GGA-PBEsol gives Zn5S2Se2Te (R3m) (+3% biaxial strain in the (10-10) plane) an energy relative to the unstrained cell of 14.05 meV/atom and a mean in-plane stress, positive in tension of 3.262 GPa.
GGA-PBEsol gives stannite-type AZTS (biaxially strained by +1.5% in the (001) plane) an energy relative to the unstrained cell of 1.708 meV/atom and a mean in-plane stress, positive in tension of 0.811 GPa.